{"formula": "tetragonal La4O3", "sg": "I4/mmm", "xc": "revTPSS", "density of states within about 0.2 eV of the Fermi energy [states/eV per atom]": 0.681}
{"formula": "SnS2", "sg": "Fd-3m", "case": "at 3 GPa", "xc": "GLLB-SC", "hole effective mass (harmonic mean over directions) [m₀]": 0.817}